DFT results

SnGe4Te5 in Cm (+1% uniaxial strain along [100]) was studied in PBE0@PBE, where its theoretical band gap E_g equals 1.03 eV. Within r²SCAN, Ti3SbO2 in P-3m1 (at p = 3 GPa) is found to have an average volume per atom of 12.6 A^3/atom.